{"formula": "Zn2SrGe2(100)", "sg": "P4/nmm, No. 129", "case": "4.3 Å film", "xc": "LDA", "remark": "doubtful: it includes the strain energy of another functional's geometry", "γ_surf [J/m^2]": 0.93}
{"formula": "TiNi2Al5", "sg": "I4/mmm", "case": "(100) surface, 3.9 Å film", "xc": "PET-OMat-S (machine-learned potential)", "γ_surf [J/m^2]": 1.68}
{"formula": "Cu8Se(100)", "sg": "I4/mmm, No. 139", "case": "11.7 Å film", "xc": "HSE06", "remark": "doubtful: it includes the strain energy of another functional's geometry", "γ_surf [J/m^2]": 1.02}
{"formula": "Ba2TaN3", "sg": "C2/c", "case": "(001) surface, 13.2 Å film", "xc": "PBEsol", "γ_surf [J/m^2]": 0.71}
{"formula": "K2NiF4-type C2S(001)", "case": "17.4 Å film", "xc": "HISS", "remark": "doubtful: it includes the strain energy of another functional's geometry", "γ_surf [J/m^2]": 0.85}
{"formula": "ZnHgSe2(010)", "sg": "Cm, No. 8", "case": "8.3 Å film", "xc": "HISS", "remark": "doubtful: it includes the strain energy of another functional's geometry", "γ_surf [J/m^2]": 0.27}
{"formula": "Cd2KCsSb2(11-20)", "sg": "P-3m1, No. 164", "case": "9.6 Å film", "xc": "HSE06", "γ_surf [J/m^2]": 0.35}
{"formula": "UPTe(100)", "sg": "I4/mmm, No. 139", "case": "4.0 Å film", "xc": "rVV10", "remark": "doubtful: it includes the strain energy of another functional's geometry", "γ_surf [J/m^2]": 0.86}
{"formula": "ZnHgBe2Te4(11-20)", "sg": "P3m1, No. 156", "case": "10.4 Å film", "xc": "PBEsol", "γ_surf [J/m^2]": 0.19}
{"formula": "CdK2Rb2P2(11-20)", "sg": "R-3m, No. 166", "case": "5.8 Å film", "xc": "r2SCAN", "γ_surf [J/m^2]": 0.23}
{"formula": "CsTlCu2Cl4", "sg": "I222", "case": "(010) surface, 4.0 Å film", "xc": "vdW-DF2", "remark": "doubtful: it includes the strain energy of another functional's geometry", "γ_surf [J/m^2]": 0.18}
{"formula": "Y3AgCu2", "sg": "P4/mmm", "case": "(110) surface, 4.9 Å film", "xc": "MACE-MPA-0 (machine-learned potential)", "γ_surf [J/m^2]": 0.87}